First-principles data

antiperovskite La3InO [Pm-3m] was studied in DFT (r2SCAN), where its formation energy equals -1.59 eV per atom. intermetallic HfFeOs2Al2 [P-3m1] was studied in DFT (r2SCAN), where its largest atomic moment equals 2.22 μB, its magnetisation equals 0.00 T, its size of the spin polarisation at Fermi level equals 0.00 % and its lead of parallel spins over the best other order equals -18.5 meV per magnetic atom. Zn2Be4SeS5 [P1] was studied in r2SCAN+rVV10, where its volume equals 16.3 Å³ per atom. Within a hydrogen-like model (on r2SCAN's band mass), the point defect As_Ti in In2TiO5 (indium titanate) [Pnma] (remark: a hydrogen-like estimate) is found to have a defect's deepest level by HSE06, from the nearer band edge of 0.01 eV and a As's donor level below the conduction-band bottom, by HSE06 of 0.01 eV. the (0001) intermetallic Ba2Ir5Ga2 surface [R-3m] was studied in DFT (r2SCAN), where its surface energy equals 0.99 J/m². The (10-14) surface of lutetium zirconium nitride (LuZrN2) [R-3m] was studied in RPA, on RPBE's structures, where its adsorption energy of CO in the RPA equals -0.34 eV. Rb2Zn3O4 [C2/c] was studied in DFT (r2SCAN), where its formation energy equals -1.56 eV per atom. ZnAl2P2S [Pmn21] was studied in DFT (r2SCAN), where its bulk modulus equals 85 GPa. Co (cobalt metal) [Fm-3m] was studied in DFT (r2SCAN), where its bulk modulus equals 213 GPa. In experiments on it, the bulk modulus is 187 GPa (fcc). Within DFT (r2SCAN), Pd3Zn23 [P-6] is found to have a volume of 14.0 Å³ per atom. Within r2SCAN+rVV10, the (10-1) surface of Li3TaSe4 [C2/c] is found to have a surface energy of 0.37 J/m². Within DFT (r2SCAN), the (121) intermetallic FeIr4 surface [I4/m] is found to have a surface energy of 2.41 J/m². Within hybrid DFT (HSE06), MgZn2Ge6As8 [P4332] is found to have a theoretical least direct gap of 1.83 eV and a theoretical band gap with spin-orbit coupling of 1.72 eV. gallium hafnium selenide (GaHfSe3) [C2/m] was studied in r2SCAN+rVV10, where its formation energy equals -1.17 eV per atom. Within DFT (r2SCAN), the (111) intermetallic VW surface [Cmmm] is found to have a surface energy of 3.43 J/m². The (211) surface of strontium lead gallium sulfide (Sr3PbGa8S16) [Fddd] was studied in DFT (r2SCAN), where its ionization potential equals 5.61 eV.